PBE run on Zn3Ga (Immm, #71), (001) in-plane biaxial strain of -1% finished: longest distance from Ga to its first shell of neighbours = 2.979 Å, strain normal to the (001) plane = 1.137 %
optB86b-vdW run on Nb2S2SeTe (P3m1, #156), P3m1-ordered, unlike-pair fraction 31% (remark: doubtful) finished: density of states within about 0.4 eV of the Fermi level = 0.763 states/eV per atom
GW (G0W0 from LDA) run on BaHI (P4/nmm, #129), strained +2.25% in shear between [100] and [001] finished: theoretical band gap = 3.8 eV
LDA+U run on cubic perovskite LaNiO3, under 2 GPa pressure finished: density of states within about 0.2 eV of the Fermi level = 0.232 states/eV per atom
PBEsol run on La2NF2Br (P-6m2) finished: volume = 21 Å³/atom
PBEsol run on TiCoGe (P-62m, #189), (0001) in-plane biaxial strain of -0.75% finished: net moment = 0.0 μB/atom
PET-OMat-S (machine-learned potential) run on SnGeSi6 (P1), P1 order with 56% unlike pairs finished: volume = 22 Å³/atom
revPBE run on Na3Li3P2 (P3m1, #156) finished: mean electron mass = 0.17 m_e
SCAN run on Ni (Fm-3m) finished: density of states within about 0.2 eV of the Fermi level = 1.180 states/eV per atom, mean Fermi velocity = 3.642 10⁵ m/s, spin polarisation near the Fermi level = -76.24 %, largest spin moment on one atom = 0.764 μB; vs lab value: ordered moment = 0.6 μB (fcc, for Ni, 0 K, neutron diffraction)
SevenNet-l3i5 (machine-learned potential) run on CoNi3B2 (Fmm2, #42), (001) in-plane biaxial strain of +0.75% finished: volume = 9 Å³/atom
r2SCAN run on HfTaC2 (P4/mmm), on the lattice of TiTaC2 finished: elastic Debye temperature = 646.1 K
PET-MAD-S 1.6 (machine-learned potential) run on Na6SnWO8 (P2, #3), (001) in-plane biaxial strain of +2.4% finished: volume = 13 Å³/atom
PBEsol run on LaNi2Sn2 (I4/mmm, #139), under 4 GPa pressure finished: volume = 20 Å³/atom
r2SCAN run on SiGa (I-4m2, #119) finished: density of states within about 0.2 eV of the Fermi level = 0.404 states/eV per atom, mean Fermi velocity = 11.86 10⁵ m/s
PBE run on GeSiO4 (F-43m, #216) (remark: without LO-TO splitting) finished: top optical phonon = 1125 cm-1
LDA run on 1T-HfSe2 (P-3m1) finished: volume = 23 Å³/atom